With DFT (LDA), we obtain for the Rb$_2$NiCl$_5$ (100) surface in #107 (slab thickness = 7.0 Å) a calculated energy band gap of 0.5 eV.

With DFT-HSE06, we obtain for Al$_\text{Zn}$ in SrMgZn$_2$F$_8$ in #65 (substitution level 1/8) (remark: doubtful: a missing or small moment may come from starting with too little spin, or none) a calculated largest eigenvalue gap in the neighborhood of the Fermi level of 6.362 eV and a calculated occupied-unoccupied gap of 0.000 eV.

Calculations on Mn$_\text{Nb}$ in Ti$_2$NbRu$_6$Al$_3$ in #164 (substitution level 1/4) with DFT-HSE06 yield a density of states within about 0.4 eV of the Fermi energy of 0.507 states/eV per atom, a spin polarisation of the electronic states near the Fermi level of 1.20 % and a maximum site-projected spin moment of 3.788 μ_B.

With PET-OMAD-S (machine-learned potential), we obtain for Sc$_\text{Rh}^{0}$ (next to 6 Ga, 6 Rh and 2 Sc) in ScRh$_4$Ga$_3$ in #47 (32-site supercell, all Δμ = 0 relative to the elemental phases) an E$_f$ of 1.3 eV.